FeGaPt3(001) surface [C2/c], 8.7 Å thick film by r²SCAN → ⟨d_NN⟩ 2.554 angstrom, geometric slab thickness excluding atomic radii 6.837 angstrom, min. internuclear distance 2.491 angstrom
Al4LaSc5 [P4/mmm], barium substitutional on lanthanum, on 1 of 4 sublattice sites by r²SCAN → density of states within about 0.4 eV of the Fermi energy 0.624 states/eV per atom
In3GaAs3Sb [P1], Fe substituting for Ga, 1 in 4 by HSE06 → computed ε(lowest unoccupied) − ε(highest occupied) 0.146 eV, total magnetic moment per cell 5 μ_B, largest local magnetic moment (spin contribution) 3.702 μ_B
AsIn2P [R3m], sulfur substitutional on phosphorus (site 1 of 4), on 1 of 12 sublattice sites by r2SCAN+D3(BJ)-ATM+SOC (remark: doubtful: it includes the strain energy of another functional's geometry) → ΔE_sub 0.13 eV